Calculated properties

- In₂ZrCl₆ (P-31m, trigonal), at 4.5 GPa: DFT-LDA volume 24 Å³/atom
- MnNi₇ (Fm-3m, cubic): HSE06 hybrid DFT density of states within about 0.2 eV of the Fermi level 0.359 states/eV per atom, spin polarisation near the Fermi level -30.11 %, largest spin moment on one atom 3.923 μB
- CuAuAgSn₂ (P3m1, trigonal): PET-OMat-S (machine-learned potential) volume 21 Å³/atom
- Ti₂Co₃Ni₂Al₃ (P4mm, tetragonal), at 2 GPa: r2SCAN meta-GGA net moment 0.3 μB/atom